Computed values

## ZnCl2(100) (δ polymorph), reaction Zn* + TMEDA(g) → Zn(TMEDA)* (TMEDA = tetramethylethylenediamine) at a top Zn atom (originally bonded to 4 Cl), periodic surface cell, 1.82 nm² in area
HSE06-D3(BJ)//r²SCAN+rVV10 results
remark: not checked against measurements
reaction energy of the ligand's uptake: -1.01 eV

## Pca2₁ ZrO2 with 6.25% Al on cation sites, compensated by vacancies on 1.56% of O sites, single-domain (001) epitaxial film at -1% in-plane biaxial strain, single Zr30Al2O63 SQS, 1 ∥ long axis, 3 ∥ polarization defined relative to the fluorite phase
DFT-LDA results
remark: not checked against measurements
piezoelectric constant d33,f of a clamped film (along its normal): -2.65 pm/V

## the reaction Ti(NH3)I2* → Ti(NH2)I2* + H* on N/Ti-terminated TiN(100)
harmonic transition-state theory on rev-vdW-DF2 results
remark: this method missed its lab check on barriers
log10 of the forward rate constant in s⁻¹ (200 °C): 7.8
log10 of the forward rate constant in s⁻¹ (300 °C): 8.5
log10 of the forward rate constant in s⁻¹ (400 °C): 9.0
log10 of the backward rate constant in s⁻¹ (300 °C, per site at unit coverages): 3.8

## ZnGaInO4 (space group P2/m), complex of a Mg-for-Zn substitution and an O self-interstitial (Mg_{Zn}–O_{i}), Ga and Zn ordered in rows, charge +1, spin 1/2, about Cs symmetry, nucleus: Mg with 6 O at 1.97 to 2.13 Å, part of the defect, 2.12 Å from the atom with the most spin
DD-PBE0 on HSE06 geometries results
quadrupole coupling eQVzz/h of ²⁵Mg: 4.73 MHz
net spin on the atom (in its Voronoi cell): -0.004 electrons

## H-covered Co(0001) (1 ML, fcc sites), reaction aniline → C6H6N* + H* (by C-H scission), 0.84 nm² of surface per supercell
r²SCAN+rVV10 results
C-H distance at the transition state (a bond that the reaction breaks): 1.64 Å
lower bound on the transition state's imaginary frequency: 597 cm-1

## the gas-phase dissociative electron attachment e⁻ + CoF(CO)2 → CoF(CO)⁻ + CO
r²SCAN-D4//ωB97X-D3(BJ) results
remark: not checked against measurements
thermochemical threshold energy at 0 K: -0.58 eV

## gas-phase ion-pair formation e⁻ + Sn(NEtMe)4 → Sn(NEtMe)3⁻ + NEtMe⁺ (rearranged) + e⁻
ωB97M-V//ωB97X-D3(BJ) results
remark: not checked against measurements
thermochemical threshold energy at 0 K: 5.34 eV

## bare W(110), C atom (bonded to O and 2 C, and to W of the surface) of intact adsorbed acetone, coverage 0.88 per nm²
r²SCAN on r²SCAN+rVV10 geometries results
Bader charge of C (ground state): 0.11 e
Bader charge of C (with the core hole, counting its charge): -0.69 e
adsorbate's gain of Bader electrons with the core hole (which overstates the charge transfer): 0.69

## gas-phase dissociative ionization e⁻ + InH2(OEt) → InH(OEt)⁺ + H + 2 e⁻
CCSD(T)//ωB97X-D3(BJ) results
remark: not checked against measurements
thermochemical threshold energy at 0 K: 9.75 eV

## the gas-phase reaction CH3C(O)OH + cyclo[OSiH2OSiH2] → CH3C(O)OSiH2OSiH2OH, second reactant: a molecular model of a siloxane ring of two Si; surface modeled: silica
ωB97X-D3(BJ) results
H-O distance (broken bond, in the product): 2.12 Å
H-O Mayer bond order (broken bond, in the product): 0.00

## gaseous SiH2(NMe3)⁺, doublet, cation of: dihydrido(trimethylamine)silicon
ωB97X-D3(BJ) results
Si-H distance (center to ligand): 1.482 Å
Si-N distance: 1.877 Å
H-Si-H angle: 115 degrees
H-Si-N angle: 104 degrees

## Mo(110) slab with a p(2×1) array of O adatoms in threefold-coordinated hollows (½ monolayer), C atom (in CH3In; bonded to 3 H and In) of reacted InMe3 (split into CH3In (on Mo) and 2 × CH3 (on Mo)), surface coverage 0.89 nm⁻²
r²SCAN+rVV10 results
remark: other products may be lower
bond length C-H: 1.09 Å
bond length C-In: 2.14 Å
height above the adsorbate-free surface's top heavy atom: 3.3 Å

## HN(CH3)2 adsorbed on Ni-terminated δ-Ni2Si(100) (axes b < a < c)
detailed balance with unit sticking on optB88-vdW//rev-vdW-DF2 results
remark: the same calculation in rev-vdW-DF2 missed its lab check on binding energies
log10 of the desorption rate constant in s⁻¹ (200 °C): 1.2
log10 of the desorption rate constant in s⁻¹ (300 °C): 3.9
log10 of the desorption rate constant in s⁻¹ (400 °C): 5.7

## gas-phase reaction HfCl3(OEt) → HfCl2(OEt) + Cl
ωB97M-V//PBE0-D3(BJ) results
remark: not checked against measurements
bond dissociation enthalpy at 298 K: 512.0 kJ/mol
Gibbs energy of reaction at 298 K and 1 bar: 468 kJ/mol
Gibbs energy of reaction at 500 K and 1 bar: 438 kJ/mol
Gibbs energy of reaction at 700 K and 1 bar: 407 kJ/mol

## polar orthorhombic (Pca21) ZrO2 with Er on 18.8% of the cation sites and compensating vacancies on 4.69% of the O sites, stress-free, one quasi-random Zr26Er6O61 cell
r²SCAN+rVV10 results
remark: the polar phase is strongly distorted; a more distorted form of the stress-free polar phase is lower
volume per cation site: 34.60 Å³
mean polar displacement of the anions from their fluorite sites: 0.176 Å

## silicon vacancy close to the Si(001)/HfO2 interface, 0.3 Å into the Si from interface 1, the upper (001) face of Si against HfO2, at a site bonded to 2 O + 2 Si
HSE06 hybrid DFT results
remark: one site in one model; a metastable level; includes a wider rearrangement of the stack; not converged with the cell's size; this method missed its lab check
transition level above valence band of Si (-1/-2): 0.82 eV
transition level below conduction band of Si (-1/-2): 0.31 eV
transition level above valence band of amorphous HfO2 (-1/-2): 2.99 eV
transition level below conduction band of amorphous HfO2 (-1/-2): 2.56 eV

## interstitial H in a stack of monoclinic HfO2(010) between W(110) electrodes with 5.6 more O per nm², electrode side of interface 1, 3.3 Å from the interface, 9.4×10¹³ /cm²
LAK results
remark: one site in one model; not checked against measurements
formation energy at the electrode's Fermi level (against H2 molecules): 0.97 eV

## polar orthorhombic HfO2 (space group Pca21), W interstitial (W_{i}), in the lowest-energy configuration along its migration path
HSE06 hybrid DFT results
remark: not checked against measurements
relaxation volume (charge +2, Fermi level at the valence band top): 16.2 Å³
relaxation volume (charge +2, Fermi level at the conduction band bottom): 19.0 Å³

## cubic diamond (C), substitutional Br atom (Br_{C}), chemical potentials referenced to the elemental phases
rev-vdW-DF2 with HSE06 band edges results
remark: not converged with the cell's size; not checked against measurements
formation energy with Fermi level in mid gap: 17.91 eV
most stable charge with Fermi level in mid gap: 1 e

## the aqueous cleavage of the Si-O bond of Si(OH)3-OB(OH)3⁻ (a cluster model of borosilicate glass) by water (helped by H3PO4), 3 further explicit waters, etchant at 1 mol/L, associative path
B3LYP-D4/C-PCM results
remark: this method missed its lab check
Gibbs energy rise at 25 °C (between the two points that set ωB97M-V's barrier): 93.2 kJ/mol

## H2S adsorbed on the clean Cu(100) surface, molecular adsorbate, areal density 0.99 nm⁻²
r²SCAN+rVV10 results
net Bader charge on the adsorbate: 0.08 e
work function change on adsorption: -0.58 eV

## the reaction cyclo[C(CH3)(SiH)CHCHCHCH]* → cyclo[C(CH3)(Si)CHCHCHCH]* + H* on Si-terminated PtSi(011) (axes b < a < c)
r²SCAN+rVV10//rev-vdW-DF2 results
remark: not checked against measurements
reaction energy (each species adsorbed separately): -0.36 eV

## H/Ru(0001) (1 ML, fcc hollow), O atom (in HO4Ru; bonded to H and Ru) of reacted RuO4 (turned into HO4Ru (with H from the slab, on Ru)), surface coverage 0.99 nm⁻²
r²SCAN ΔSCF on r²SCAN+rVV10 geometries results
remark: its lab check passed, but had no case like this; other products may be lower
core-level O 1s binding energy (from the Fermi level, calibrated to one measured line): 530.60 eV

## Zn/Hf co-substituted wurtzite Al0.67Sc0.33N with cation-site fractions of 8.33% Zn and 8.33% Hf, zero stress, one Al24Sc16Hf4Zn4N48 special quasirandom structure (SQS)
DFT (PBEsol) results
longitudinal sound speed along c at open circuit: 6.98 km/s